Simulation summary

With ωB97X-D3(BJ), we obtain for gaseous CF3SH⁺ (doublet, cation of: trifluoromethanethiol) a carbon–fluorine bond length of 1.300 angstrom, a r(C-S) of 1.931 angstrom and a r(S-H) of 1.357 angstrom.